DFT results

| Compound | Symmetry | Case | Functional | Remark | Result |
|---|---|---|---|---|---|
| cubic diamond (C) | - | substitutional H (H_C), charge state -1, 2 unpaired electrons, off-center H | HSE | its small supercell probably lowers the symmetry; from a small supercell, whose images affect the defect strongly | interatomic distance between H and the closest of the carbon atoms neighboring it or its unrelaxed position 1.07 angstrom; H–C bond-stretching force constant (closest C atom among the neighbours of H and of its original site) 30.2 eV/Å²; hydrogen–carbon separation (2nd–3rd closest C atoms neighbouring H or its initial position) 1.92 angstrom; H–C stretching force constant for the 2nd to 3rd nearest C atoms among the neighbors of H and of its initial site 0.3 eV/Å²; 4th shortest H···C contact distance among C atoms adjacent to H or to its initial position 1.92 angstrom; k_stretch(H–C) for the 4th closest C to H among those adjacent to it or to its initial site 1.2 eV/Å² |
| the reactant complex of the gas-phase ligand exchange WOF4 + Al(CH3)3 → WO(CH3)F3 + Al(CH3)2F | - | singlet | PBE0-D3(BJ)//ωB97X-D3(BJ) | not checked against measurements | enthalpy change from the free reactants at 298 K -22.9 kJ mol⁻¹ |
| bare hexagonal La2O3(0001) | - | reaction La(HCOO)* + HCOOH(g) → La(HCOO)2* + H* (on O) at a top La atom (originally bonded to 6 O), 1.20 nm² cell | ωB97M-V//r²SCAN+rVV10 | not checked against measurements | ligand-uptake reaction energy -2.31 eV |
| amorphous HfO2 film surface with an areal OH density of 6.7/nm² | - | AsH3 adsorbed, A = 1.19 nm², P = 10 Pa | transition-state theory on rev-vdW-DF2//r²SCAN+rVV10 | not checked against measurements; one patch of a glass that a learned potential made | log10 of the fractional coverage of physisorbed or chemisorbed intact molecules in equilibrium with the gas at 250 °C, not counting reactions -7.3 |
| dissociative electron attachment to gas-phase SeBr yielding Br⁻ and Se | - | - | ωB97M-V//ωB97X-D3(BJ) | not checked against measurements | thermodynamic threshold energy at 0 K -1.00 eV |
| initially clean rutile SnO2(110) with 4.7 O atoms per nm² each replaced by 2 Cl atoms | - | reaction O(surface) + Cl2(g) → 2 Cl(surface) + 1/2 O2(g), surface area of 1.29 nm² per cell | rev-vdW-DF2//r²SCAN+rVV10 | not checked against measurements; sensitive to the slab's thickness | ΔE_r averaged over coverage from 0 to this value -0.80 eV |
| tetragonal Al3Ru2 | I4/mmm | migration of the O interstitial, 1 bar O2 atmosphere, fastest transport direction, lying in the (001) plane, ideal dilute solution assumed, compound formation excluded | PBEsol + harmonic transition-state theory on rescaled r²SCAN geometries and vibrations | not checked against measurements; beyond the dilute limit, so only a formal value | log10 permeability in atoms/(m·s) at 100 °C 29.4; log10 permeability in atoms/(m·s) at 400 °C 24.2; log10 permeability in atoms/(m·s) at 800 °C 21.9 |
| alpha-GaN | - | P–H defect pair (P_N–H_i), charge +1, Cs symmetry, local vibrational mode: the 5th highest of 6 found about its light atoms, mostly of atoms other than the defect's H, in a phonon gap | r²SCAN | its lab check passed, but had no case like this; the structure may be metastable in r2SCAN | H→D isotope shift of the defect's harmonic vibrational frequency -7.0 cm^-1; H/D wavenumber ratio in the harmonic approximation on deuteration of the defect 1.016 |
| O vacancy with added 2 F near the interface of HfO2/SiO2 on Si0.75Ge0.25(001) strained to Si | - | on the amorphous SiO2 side, 0.1 Å from interface 1 between SiO2 and the top (001) face of Si0.75Ge0.25 | TASK | one site in one model; one charge is only metastable; the same calculation in HSE06 missed its lab check | ε(+2/+1) − E_VBM, Si0.75Ge0.25 -0.19 eV; ε(+2/0) − E_VBM, Si0.75Ge0.25 -1.15 eV; ε(+1/0) − E_VBM, Si0.75Ge0.25 -2.10 eV |
| amorphous SiO2 film surface with an areal OH density of 4.1/nm² | - | (cyclopentadienyl)tris(dimethylamido)zirconium adsorbed, A = 1.45 nm² per cell | rev-vdW-DF2//r²SCAN+rVV10 | not checked against measurements; one patch of a glass that a learned potential made; the slab has a lower form | energy of molecular adsorption, with negative values meaning bound -1.22 eV |
| AuIn2 | Fm-3m | r2SCAN structure | r²SCAN + Boltzmann transport with a constant relaxation time | this method missed its lab check on Hall coefficients for a constant mean free path | weak-field ordinary Hall coefficient at 295 K 1.03 ×10⁻¹⁰ m³/C |
| H-transfer step from adsorbed CH3N(CH)CH2CN(CH3)CH3 to the Co(0001) surface, CH3N(CH)CH2CN(CH3)CH3* → CH3N(CH)CH2CN(CH2)CH3* + H* | - | - | harmonic transition-state theory on RPBE//rev-vdW-DF2 | - | log10(k_f/s⁻¹) at 200 °C 3.4; log10(k_f/s⁻¹) at 300 °C 5.1; log10(k_f/s⁻¹) at 400 °C 6.3; lg(k_rev/s⁻¹) at 300 °C, site-normalised, unit coverages 5.4 |
| the aqueous cleavage of the Si-N bond of Si(NHSiH3)(NH2)2-NHSiH3 (a cluster model of silicon nitride) by acid hydrolysis with H3O⁺ | - | 3 further explicit waters, etchant at 1 mol/L, associative path | ωB97M-V/SMD//B3LYP-D4 | this method missed its lab check | ΔG of the reactant complex vs. separated reactants (25 °C) -11.4 kJ mol⁻¹; G(TS1) − G(separated reactants) for Si–O formation at 25 °C 1.8 kJ mol⁻¹; ΔG(INT1, adduct) at 25 °C relative to separated reactants -10.7 kJ mol⁻¹; ΔG(separated reactants → TS2) at 25 °C with 3 H transfers in TS2 5.7 kJ mol⁻¹; ΔG(separated reactants → adduct Int2) at 25 °C -57.7 kJ mol⁻¹; Int3 adduct free energy vs. free reactants (25 °C) 9.1 kJ mol⁻¹ |
| monoclinic Al7GaN8 | Cm | C-on-Al substitution (C_Al), ordered compound, not a random alloy, Wyckoff site 4b, 4 × N at d_avg = 1.89 Å | r²SCAN | - | d_min(C–N), q = +1 1.56 angstrom; C off-site displacement, q = +1 0.02 angstrom; d_min(C–N), q = 0 1.48 angstrom; C off-site displacement, q = 0 0.61 angstrom; d_min(C–N), q = -1 1.56 angstrom; C off-site displacement, q = -1 0.99 angstrom |
| isolated neutral I–Bi atom pair | - | sign convention: + for a positive Bi end, state: lowest found | scalar-relativistic r²SCAN | - | dipole moment with the atoms 2.6 Å apart 1.41 D |
| clean TiN (100) facet | - | RuO4 adsorbed on a full inhibitor layer of isopropanol (bound by iPrOH → C3H7O* + ½ H2; 5.0 per nm²), A = 1.78 nm² per cell | r²SCAN+rVV10 | not checked against measurements | energy of molecular adsorption, with negative values meaning bound -5.04 eV |
| a-In-Ga-O (cation ratio In:Ga = 1:1) | - | In atom (bonded to 5 O; 3.73 Å from the defect) at an O vacancy (charge 0; the missing O was bonded to 2 In and 1 Ga; nearest metals In at 1.6 Å, In at 1.8 Å, Ga at 2.2 Å, Ga at 3.6 Å and Ga at 3.7 Å) | LAK on r²SCAN geometries | such values missed their lab check, which had only other elements; a learned potential made the glass | ¹¹⁵In quadrupolar coupling constant C_Q -348 MHz |
| antipolar orthorhombic (Pbca) ZrO2 with Y on 6.25% of cation sites, compensating vacancies on 1.56% and uncompensated vacancies on 3.12% of O sites | - | fully relaxed Zr30Y2O61 supercell, one special quasi-random structure | r²SCAN+rVV10 | - | mean net Bader charge of Y 2.19 e; mean net Bader charge of Zr 2.61 e; mean net Bader charge of O -1.35 e |
| the gas-phase dissociative electron attachment e⁻ + CNMe → CH2NC⁻ + H | - | parent molecule: methyl isocyanide | B2GP-PLYP-D3(BJ)//ωB97X-D3(BJ) | not checked against measurements | thermodynamic threshold energy at 0 K 2.92 eV |
| the gas-phase dissociative electron attachment e⁻ + Rh(C5Me5)(CO)2 → Rh(C5Me5)(CO)⁻ + CO | - | - | PBE0-D3(BJ)//ωB97X-D3(BJ) | not checked against measurements | thermodynamic threshold energy at 0 K 1.18 eV |
| the Σ33 (225)[1-10] symmetric tilt grain boundary in CsCl-type NiAl | - | - | LAK + Landauer transport | the same calculation in r2SCAN missed its lab check on pure metals' clean boundaries; a lower structure may exist; may depend on the cell's size | area-normalized resistance 0.498 fΩ m²; R̄ 33.9 %; specific Landauer conductance (per unit area) 0.6799 ×10¹⁵ S/m² |
| H-transfer step from adsorbed CH3OH to the Mo(111) surface, CH3OH* → CH2OH* + H* | - | - | rev-vdW-DF2 | this method missed its lab check | forward barrier E_a,fwd, referenced to the adsorbed reactant 0.81 eV; E_TS − E(gas-phase reactant) -0.09 eV |
| O/IrSi(011) (Si-terminated surface) | - | axes b < a < c, 1.3 O atoms/nm², most stable site | BEEF-vdW on rescaled rev-vdW-DF2 geometries | the same calculation in rev-vdW-DF2 missed its lab check on pure metals | E_ads(O) vs. H2O(g) − H2(g) (exothermic if < 0) 0.09 eV |
| HfF4(100) surface with one added formula unit of HfF4 | - | reaction Hf* + F* + Sn(acac)2(g) → Hf(acac)* + SnF(acac)(g) at the added Hf atom (originally bonded to 6 F), surface area of 1.52 nm² per cell | ωB97M-V//r²SCAN+rVV10 | not checked against measurements | ligand-uptake reaction energy -1.27 eV |